First-principles data

formula	space group	case	theory	remark	specific surface energy [J/m2]
Ga3Al2P5	Imm2	(100) facet, 5.8 Å thick	DFT (LDA)	doubtful: it includes the strain energy of another functional's geometry	1.1
Zn2GaPN4	I-4	(100) facet, 4.5 Å thick	DFT (LDA)	doubtful: it includes the strain energy of another functional's geometry	2.6
C14 Laves phase ScTc2	P63/mmc	(10-10) facet, 9.0 Å thick	GAM	doubtful: it includes the strain energy of another functional's geometry	2.4
RuPt8	I4/mmm	(110) facet, 17.6 Å thick	HISS	doubtful: it includes the strain energy of another functional's geometry	1.9
TiTa2Mo	Immm	(010) surface, 4.6 Å film	LDA (VWN)	doubtful: it includes the strain energy of another functional's geometry	2.6
NaBaHgBi	F-43m	(110) facet, 5.7 Å thick	r2SCAN+SOC	doubtful: it includes the strain energy of another functional's geometry	0.4
CdSnAsSb	Cc	(010) facet, 9.0 Å thick	r2SCAN+D3(BJ)-ATM	-	0.6
CsSnFBr2	P21/m	(010) facet, 6.6 Å thick	hybrid DFT (HSE06)	-	0.1
ZrPd5Zn4	P4/mmm	(101) facet, 11.8 Å thick	DFT (r2SCAN)	-	1.7
Nb2Co2In	P4/mbm	(100) facet, 10.5 Å thick	DFT (PBEsol)	-	2.4
Y2Se3	Fddd	(001) surface, 12.1 Å film	SG4	doubtful: it includes the strain energy of another functional's geometry	0.5
AuAl	P4/nmm	(001) facet, 21.0 Å thick	r2SCAN+D4	-	1.2